Calculated properties

[DFT-LDA] monoclinic (P21/c) HfO2, clamped to the polar phase's (001) plane at 0% biaxial strain, in its own lowest orientation (remark: not checked against measurements): shortest pseudocubic lattice parameter = 4.977 Å, length of the middle pseudocubic axis = 5.182 Å, longest pseudocubic lattice parameter = 5.205 Å
[DFT (PBEsol)] AlN(10-10) with NH2 and H coadsorbed one per site on all first-layer Al and N atoms respectively, band of the rock of CH3 bonded to Si (mixed with the rock of NH2 bonded to Al; the 2nd highest in wavenumber of 3 such; 2 modes per cell) at the reacting site after the step N-H* + SiMe3(NMe2) → N-SiMe3* + HNMe2, simulation cell of 0.9 nm² (remark: not checked against measurements; the product may have lower forms; rough, from few k-points): in-plane IR intensity per cell (x + y) = 170 km/mol